{"compound": "Zr3TaO3NS4", "space_group": "C2/m, #12", "method": "HSE06", "calculated smallest direct band-gap energy E_g,dir [eV]": 1.58, "calculated E_g (with SOC) [eV]": 1.53}
{"compound": "Mn2Al15C8", "space_group": "P2/c, #13", "system": "(100) slab", "method": "r²SCAN", "E_surf [J m⁻²]": 1.05}
{"compound": "zeta-dimanganese nitride", "method": "r²SCAN", "bulk modulus B [GPa]": 111}
{"compound": "Ag2CdGeTe4", "space_group": "Pc", "method": "r²SCAN", "magnetic moment [μB per atom]": 0.00}